Simulation summary

[r2SCAN meta-GGA] In₂TaTi₅ (I4/mmm, #139) (remark: metallic, and in good metals electrons carry most of the heat): bulk over shear modulus = 2.13, longitudinal sound speed = 4.98 km/s, transverse sound speed = 2.68 km/s, mean sound speed = 2.99 km/s, Debye temperature = 338 K, minimum lattice thermal conductivity = 0.83 W/(m K)